Calculated properties

Q: What does HSE06+D3(BJ) give for a neutral Pt vacancy (site 1 of 4) in TiPt4Se8Te2 (space group P3m1) (45-atom cell)?
A: The net spin magnetic moment per cell is 2.258 Bohr magnetons and the maximum spin magnetic moment on a single atom is 0.294 Bohr magnetons.

Q: What does TASK give for P substituting for S (site 2 of 2) in Sr5S4Se (space group C2/m) (1 in 12)?
A: The net spin magnetic moment per cell is 0.993 Bohr magnetons and the maximum spin magnetic moment on a single atom is 0.351 Bohr magnetons.